Calculated properties

Task: estimate the r2SCAN, harmonic result for half-Heusler CdLiP in F-43m.
Answer: lowest optical phonon at Γ (negative if imaginary) by r2SCAN 207 cm⁻¹, highest phonon at Γ without the LO shift by r2SCAN 292 cm⁻¹, lowest phonon among the waves that double the cell (negative if imaginary) by r2SCAN 68 cm⁻¹, most imaginary phonon (negative, or 0 if there is none) by r2SCAN 0 cm⁻¹, highest phonon by r2SCAN 352 cm⁻¹ and mean phonon frequency by r2SCAN 211 cm⁻¹

Task: estimate the DFT-HSE06 result for K₂SSc₂Se₃ in P2₁/m.
Answer: theoretical least direct gap 2.32 eV

Experimentally, SeSn (Pnma) has a smallest direct gap of 1.3 eV.
Task: estimate the DFT-HSE06 result for SeSn in Cmc2₁.
Answer: theoretical least direct gap 1.10 eV

Task: estimate the DFT-r2SCAN result for HfNiTe₂ in P3m1.
Answer: net magnetic moment 0.00 μB per atom